{"compound": "amorphous SiO2 with 1.4 free OH per nm²", "system": "ligand transfer O* + BF3 → O-BF2* + F*, which hands F to a top Si atom (originally bonded to 4 O), 1.45 nm² cell", "method": "ωB97M-V//r2SCAN+rVV10 with a CCSD(T) cluster correction", "remark": "not checked against measurements; one patch of a glass that a learned potential made; the site is in a strained three-membered ring; the surface is metastable, as it has a lower form", "adsorption energy before reaction (negative if bound) [eV]": -0.46, "reaction energy (from the separated reactants to the product) [eV]": -1.89}